DFT results

Cd2SiO4 in Pnma / r²SCAN / net magnetic moment μ: 0.00 μB per atom
HfAl4C4 in No. 164 / r²SCAN / width of the photon-energy interval showing hyperbolic behaviour: 0.33 eV / C* (CIE L*C*h): 17 / lightness L*: 62 / a*: 4 / CIELAB yellow-blue coordinate b*: 17 / lowest plasma energy Ep over electric-field directions: 0.39 eV
spinel LiTi2O4 in No. 227, (311) surface / r²SCAN / surface formation energy: 1.27 J/m²
AgMg2GaSe4 in Pmn21, temperature: 600, bands: hse06, carriers: electrons, doping: 19 / AMSET without the carriers' screening of phonons (r²SCAN's bands fitted to HSE06's, with spin-orbit coupling) / AMSET-calculated electron mobility μe at 600 K: 90 cm2/V·s / electron mobility μe at 600 K along the second-highest-mobility axis (AMSET): 92 cm2/V·s / relative contribution of polar optical phonons to electron scattering in the pure crystal at 600 K: 96 % / electron POP scattering rate at 600 K (undoped crystal): 95.8 per ps / AMSET carrier mobility at an n-type doping level of 10¹⁹ cm⁻³ and T = 600 K: 68 cm2/V·s / electrical conductivity at an electron concentration of 10¹⁹ cm⁻³ and 600 K (AMSET): 109 S/cm
Pr2CuFeO6 in No. 14 / r²SCAN+U with the gap of HSE06, with independent particles / film extinction coefficient at 365 nm: 0.65 / refractive index n of the film at 365 nm: 1.88
TlPt2S3 in P-3m1 / r²SCAN / shear elastic modulus: 21 GPa / elastic modulus: 52 GPa
PrInTe2 in No. 166 / r²SCAN+rVV10 / ρ_calc: 6.00 g/cm3 / decomposition energy (negative if stable): 50 meV atom⁻¹
SrHF3 in Pnma / BSE on r²SCAN / F K-edge XLD: 1.83 Mb / BSE depth of the lowest-energy F K-edge XAS peak below the CBM: 2.4 eV